NaLiS (sodium lithium sulfide) in P4/nmm
functional: the Bethe-Salpeter equation for an X-ray absorption spectrum (on r2SCAN's bands)
BSE-calculated cross-section σ at the first peak of the sulfur K-edge NEXAFS spectrum: 0.25 Mb

Cu2CoO4 (copper cobalt oxide) in Fd-3m
functional: Meep, on r2SCAN+U
polarization extinction ratio (PER) of the wire grid at 248 nm: 10.0 dB
248 nm transmittance as a wire-grid polarizer: 42 %